Calculated properties

Task: estimate the RPBE-D3//r2SCAN+rVV10 result for Hf(OiPr)4 adsorbed on amorphous SiO2 with 4.1 OH per nm² (molecular adsorbate, areal density 0.34 nm⁻²) (remark: the same calculation in r2SCAN+rVV10 missed its lab check; one small patch, and a learned potential made the glass; counts from the monomer, though the vapour can be largely dimers; the surface is metastable, as it has a lower form; at best metastable, as a reacted form is lower in r2SCAN+rVV10).
Answer: ΔE_ads (negative means binding) -1.38 eV